DFT results

We ran r2SCAN+rVV10 on t-phase Hf0.5Zr0.5O2 (P42/nmc) with 3.12% Mg (cation-site basis) and 1.56% compensating O vacancies (O-site basis) (clamped to the polar phase's (111) plane at -2% biaxial strain, in its own lowest orientation, one quasi-random Zr16Hf15MgO63 cell) (remark: the tetragonal cell is distorted, and is tetragonal only on average) and found that its crystal density is 8.046 g/cc and its effective polar phonon frequency ω_eff is 254 cm-1.